First-principles data

formula, symmetry, case, functional, average nearest-neighbour interatomic distance [Å], shortest Fe nearest-neighbour distance [Å], first-shell Fe bond distance (max.) [Å]
MnFe2, C2/m, "+1.5% biaxial strain in the (001) plane, other dimensions held", GGA-PBEsol, 2.439, 2.431, 2.524